Within HSE06, Na3NbSe4 (space group P-421c, No. 114) is found to have a theoretical band gap of 2.03 eV.
Sr4TcO6 (space group R-3c) was studied in HSE06, where its theoretical least direct gap equals 3.14 eV and its theoretical band gap with spin-orbit coupling equals 3.11 eV.
Within r2SCAN, ScHf2Ti6N11 (space group C2/m, No. 12) is found to have a formation energy of -1.81 eV/atom.
Within HSE06, Ac2AlVO6 (space group Fm-3m) is found to have a largest atomic moment of 1.49 μB, a magnetisation of 0.00 T and a lead of parallel spins over the best other order of -10 meV per magnetic atom.
Within PBEsol, Hf2GaB2Bi (space group Imm2, No. 44) is found to have a shear modulus of 76 GPa and a Young's modulus of 189 GPa.
LiTlSiO4 (space group Pnma, No. 62) was studied in r2SCAN, where its volume equals 11.8 Å³/atom.
WMoO6 (space group P21) was studied in HSE06, where its theoretical band gap equals 2.69 eV.
CaGa2SiO6 (space group P-1, No. 2) was studied in r2SCAN, where its volume equals 11.2 Å³/atom.